Computed values

When the reaction Ta(NH)F* → TaNF* + H* on N-terminated ε-TaN(10-11) is calculated with rev-vdW-DF2 (remark: this method missed its lab check), the reaction barrier measured from the adsorbed reactant is 0.70 eV.

We ran rev-vdW-DF2 on SiHOH(a) → OH(a) + SiH(a) on the molybdenum (111) surface (remark: this method missed its lab check) and found that its reaction barrier measured from the adsorbed reactant is 0.40 eV.